Ge [Fd-3m], Pd_i at the 30° Shockley partial, Burgers vector 1/6⟨112⟩, line along ⟨110⟩, glide plane (111), core structure: glide set, with its core atoms paired along the line, one defect per 16.1 Å of line by DFT-r2SCAN -> shortest interatomic distance to Pd at the core in charge state 0 2.43 Å, Löwdin charge on Pd at the dislocation core in charge state 0 0.37 e, lowest-energy site to core center distance (q = 0) 1.1 Å, excess Voronoi cell volume in the defect-free core at its preferred segregation site (charge state 0) 4.1 %